We ran r²SCAN+rVV10 on a lone Zr ad-atom on Zn(0001) (remark: this method missed its lab check on metal adatoms) and found that its adsorption energy from the free atom (negative if bound) is -3.662 eV.

We ran rev-vdW-DF2 on the reaction SiHCl3* → SiCl3* + H* on Si-terminated MnP-type RhSi(011) (axes b < a < c) precovered with 3.8 CH2CHCH2 per nm² (surface cell area 1.58 nm²) (remark: the layer has a lower arrangement that the search missed; the layer rearranges into a higher form than its reference, and a lower one may exist; further bonds break past the saddle) and found that its Si-H distance in the transition state (breaking bond) is 1.57 Å, its magnitude of the transition state's imaginary frequency (rigid slab) is 87 cm-1, its net Bader charge on the adsorbate in the transition state is -0.12 e and its zero-point correction to the forward barrier is -0.05 eV.

When Na/Ta co-doped SrTiO3 perovskite (1 Na replacing Sr and 1 Ta replacing Ti per 8 f.u.) (one special quasirandom structure, stress-free, monoclinic Cm) is calculated with DD-PBE0 on r²SCAN+rVV10 geometries (remark: not checked against measurements), the calculated band gap is 3.5 eV.

We ran PBEsol ΔSCF on r²SCAN+rVV10 geometries on a C atom (bonded to 3 H and N; C-N 1.46 Å; one of 7 alike) of intact adsorbed Zr(NMe2)4 on hydroxylated m-ZrO2(-111) slab with 4.5 bridge-bonded OH per nm² of surface (coverage = 0.75/nm2) (remark: not checked against measurements; a bond of the surface opens) and found that its core-level C 1s binding-energy shift (relative to C bonded to 3 H and N in gaseous Zr(NMe2)4, a mean over 8 such atoms) is -1.04 eV.

We ran r²SCAN-D4/SMD//B3LYP-D4 on the aqueous cleavage of the Si-B bond of SiH2(OH)-BH3⁻ (a cluster model of boron-doped silicon) by F⁻ with NH4⁺ (adduct-free direct pathway, 1 M etchant as a preformed complex, 3 added explicit waters) (remark: this method missed its lab check; the change with temperature is unreliable) and found that its log10 of the Eyring rate per bond in s⁻¹ (80 °C, 1 mol/L of preassociated etchant) is -4.7.

When an H atom (of a hydroxyl; nearest O at 0.988 and 1.94 Å; its O has Ga at 1.97 Å (which has 5 O), In at 2.13 Å (4 O), In at 2.60 Å (6 O)) at interstitial H (charge +1; as a hydroxyl; nearest metals Ga at 2.5 Å, In at 2.6 Å, In at 2.9 Å, In at 3.0 Å and In at 3.1 Å) in amorphous In-Ga oxide (In:Ga = 3:1) is calculated with HSE06 on r²SCAN geometries (remark: such values missed their lab check, which had only other elements; a learned potential made the glass), the quadrupole coupling C_Q of ²H is 0.229 MHz and the field-gradient asymmetry η is 0.06.

We ran LC-ωPBE-D3(BJ)/SMD//B3LYP-D4 on the oxidation of the In–N bond in the InN cluster model InCl2(H2O)-NH2 by Br2 in aqueous solution (reactants plus 3 explicit H2O, etchant conc. 1 M, multistep oxidative route) (remark: this method missed its lab check; includes the metal's uptake of water; the metal may hold too few waters) and found that its Gibbs energy of the reactant complex relative to the separated reactants (25 °C) is 16.3 kJ/mol, its Gibbs energy of the first intermediate relative to the separated reactants (with the bond whole and no new group other than water on the metal, 25 °C) is 9.4 kJ/mol, its Gibbs energy of the second intermediate relative to the separated reactants (with the bond whole and no new group other than water on the metal after the oxidant has split, 25 °C) is -20.4 kJ/mol, its Gibbs energy of the third transition state relative to the separated reactants (In-Br forms, 25 °C) is 6.8 kJ/mol, its Gibbs energy of the third intermediate relative to the separated reactants (with the bond whole and a new group other than water on the metal after the oxidant has split, 25 °C) is -26.7 kJ/mol and its Gibbs energy of the fourth transition state relative to the separated reactants (In-N breaks, 25 °C) is 5.6 kJ/mol.

We ran rev-vdW-DF2 on the band of the bend of SiH bonded to four Mo (the lower in wavenumber of 2 such; one mode per cell) at the reacting site before the step SiH2* → SiH* + H* (earlier: SiH4 dissociates at its bond to H, then the fragment gives H to the face) on uncovered (110) face of molybdenum (cell area 1.1 nm²) (remark: not checked against measurements) and found that its infrared intensity (per cell, field normal to the surface) is 0.0 km/mol.

When Al0.75Sc0.25N:P (wurtzite, 2.08% of anion sites substituted) (fully relaxed, one Al36Sc12PN47 SQS, lowest unconstrained polarization switching pathway found for 48 f.u.) is calculated with r²SCAN+rVV10, the volume per cation site (at the transition state) is 23.07 Å³, the c/a ratio (at the transition state) is 1.548 and the calculated band gap (at the transition state) is 3.0 eV.

We ran rev-vdW-DF2 on atomic F adsorbed on Si-terminated TaSi2(10-12) precovered with 2.6 SiCl per nm² (1.53 nm² cell) and found that its shortest bond from adsorbate F to surface Si is 1.63 Å.

When Nb incorporated on the Hf sublattice neighboring Si incorporated on the Hf sublattice (Nb_{Hf}–Si_{Hf}) in monoclinic HfO2 (P2_1/c, monoclinic) (total magnetic moment 1 μB for q = +2 and 0 μB for q = +1) is calculated with HISS (remark: the same atoms are lower as another defect; such barriers missed their lab check, and real ones can be far lower), the classical capture barrier from the configuration-coordinate curves (electron capture at charge +2) is 2.48 eV.

We ran PBE0-D3(BJ)//ωB97X-D3(BJ) on the vapor-phase exchange reaction of Nb(CH3)3Cl2 with SiH3N(CH3)2 yielding Nb(N(CH3)2)(CH3)3Cl and SiH3Cl (remark: not checked against measurements) and found that its activation enthalpy at 298 K (from separated reactants, singlet path) is 57.2 kJ/mol.

We ran HSE06 on a Ge vacancy near the interface of SiO2 on Ge(001) (7.7 Å into the Ge from interface 1, at a site bonded to 4 Ge) (remark: one site in one model) and found that its net spin moment (charge state -3) is 1 μB, its shortest distance across the vacancy, Ge-Ge (charge state -3) is 3.09 Å and its largest Hirshfeld spin of one atom, on Ge (charge state -3) is 0.21 μB.

We ran GGA-PBEsol on ZrN (Fm-3m, cubic) (sheared along [1-10] on the (110) plane with hydrostatic pressure held at 8 GPa, remaining stresses relaxed, stress and strain referenced to the hydrostatically compressed crystal) and found that its true shear stress (at 1.4% shear strain) is 3.63 GPa, its true shear stress (at 3.5% shear strain) is 9.11 GPa, its true shear stress (at 7% shear strain) is 18.0 GPa and its true shear stress (at 10.5% shear strain) is 25.6 GPa.

We ran HSE06 on a near-interface Si DB (three Si back bonds) with extra Cl in Si2N2O/Si(001) (located in Si, interface 2 at a distance of 1.0 Å) (remark: one site in one model) and found that its net spin moment (charge state 0) is 0.00 μB, its length of the Cl atom's shortest bond, to Si (charge state 0) is 2.058 Å and its intrinsic atomic orbital (IAO) charge of the Cl atom (charge state 0) is -0.23 e.

We ran r²SCAN+rVV10 on the reaction Ga-O + H2 → Ga-H + H-O of one molecule with one Ga-O bond in amorphous Ga2O3 (at one 1.79 Å bond picked for a low transition state, with the attacked Ga bonded to 4 O, and the leaving O to 2 Ga at an angle of 103° to the bond) (remark: a learned potential made the glass; other bonds change too; reducing the cations instead may be far more favourable; includes a lasting rearrangement of the glass) and found that its zero-point correction to the transition-state energy (relative to the free gas and the empty glass) is 0.12 eV and its zero-point correction to the reaction energy (from the free gas and the empty glass) is 0.23 eV.

When a C atom (in a molecule with no bond to the surface; bonded to 2 N) of intact adsorbed 1,3-dimethylimidazol-2-ylidene on OH/H-terminated Si(100)-(2×1) (one of each per dimer, all OH on the same side of the dimer row) (coverage = 0.85/nm2) is calculated with r²SCAN on r²SCAN+rVV10 geometries (remark: the surface is metastable, as it has a lower form; at best metastable, as a reacted form is lower), the Bader charge of C (ground state) is 0.79 e.

We ran HISS on carbon substituted for silicon near the interface of SiO2 with the (11-20) face of 4H-SiC (mixed C/O coordination (1 C, 3 O), 0.6 Å inside a-SiO2 from interface 2) (remark: one site in one model; involves a charge that breaks a bond of the interface's own; its depth differs with its charge; the same calculation in HSE06 missed its lab check) and found that its transition level above valence band of 4H-SiC (-1/-2) is 3.20 eV.

When SiCl4* dissociation to SiCl3* and Cl* on the Co/Si-terminated CoSi(100) surface at a preadsorbed Co coverage of 20.5 nm⁻² (surface cell area 1.17 nm²) is calculated with harmonic transition-state theory on rev-vdW-DF2 (remark: this method missed its lab check on clean surfaces' barriers; may be too fast, as any rise to the separated fragments isn't counted; further bonds break past the saddle), the log10 of the forward rate constant in s⁻¹ (200 °C) is 9.6, the log10 of the forward rate constant in s⁻¹ (300 °C) is 10.1, the log10 of the forward rate constant in s⁻¹ (400 °C) is 10.4 and the log10 of the reaction probability per collision from the gas (300 °C) is -0.8.

We ran GGA-PBEsol on NaCl (Fm-3m) (in tension along [110], other stresses relaxed) and found that its true tensile stress (at 1% tensile strain) is 0.35 GPa, its true tensile stress (at 2.5% tensile strain) is 0.81 GPa, its true tensile stress (at 5% tensile strain) is 1.58 GPa, its true tensile stress (at 7.5% tensile strain) is 2.27 GPa, its true tensile stress (at 10% tensile strain) is 2.89 GPa and its true tensile stress (at 12.5% tensile strain) is 3.44 GPa.

When an O atom (neighbours In at 2.07 Å (which has 7 O), In at 2.11 Å (5 O), In at 2.11 Å (5 O); 2.39 Å from the defect) at an O vacancy holding one H (charge -1; as H on metal; the missing O was bonded to 1 In, 2 Ga and 1 Zn; nearest metals Ga at 1.6 Å, Ga at 1.6 Å, Zn at 2.1 Å, In at 2.1 Å and In at 3.7 Å) in amorphous In-Ga-Zn oxide (In:Ga:Zn = 2:1:1) is calculated with LAK ΔSCF on r²SCAN geometries (remark: not checked against measurements; a learned potential made the glass; it may ionize in a larger cell; metals trap two of the electrons, and in HSE06 such forms are almost never as stable as charge +1; without the cell's charged background, about 0.2 eV higher per unit of positive charge), the core-level O 1s binding-energy shift (relative to its element's mean in the defect-free film) is -0.37 eV.

When an ordered monolayer of the alcohol C4H10O (R-OH → RO* + H*, R = butyl, H* on a surface anion) on bare rutile GeO2(110) (3.74 molecules per nm², 2 per cell) is calculated with optB88-vdW on rev-vdW-DF2 geometries (remark: not checked against measurements; sensitive to the slab's thickness; protons moved, so the layer isn't quite the equation's product), the reaction energy per molecule (from the uncoated surface and the gas, negative if favourable) is -1.91 eV.

When the reaction Ir(cod)(Cp)* + H* → Ir(cod)* + CpH* on Ir(211) (cod: 1,5-cyclooctadiene) is calculated with harmonic transition-state theory on r²SCAN+rVV10//rev-vdW-DF2 (remark: the same calculation in rev-vdW-DF2 missed its lab check on barriers; the saddle is only one stage's, and another may be higher; the barrier may be far too high, as the path may not begin at the reactant's lowest pose; DFT didn't follow the whole path), the log10 of the backward rate constant in s⁻¹ (300 °C, per site at unit coverages) is -28.9.

We ran ωB97M-V/SMD//B3LYP-D4 with no outer waters on the aqueous conversion of [Cu(H2PO4)3(H2O)2]⁻ (square pyramidal, doublet, ligand bound by 3 phosphoryl O, protonated at phosphoryl O ×6) to [Cu(H2PO4)3(H2O)3]⁻ (octahedral, doublet, ligand bound by 2 phosphoryl O and 1 phosphoryl OH, protonated at coordinated phosphoryl O and phosphoryl O ×5) (balanced by liquid water; ligand, in any protonation state: phosphate) (remark: not checked against measurements) and found that its standard Gibbs energy change at 25 °C is 34.2 kJ/mol.